Calculated properties

1. monoclinic HfO2 (P21/c), interstitial C, net spin 1 μB at charge +3 and 0 μB at charge +2, in a metastable form at charge +2: r2SCAN (remark: one charge is never the lowest (negative U); such values missed their lab check) emission width at 0 K (electron capture at charge +3) 0.59 eV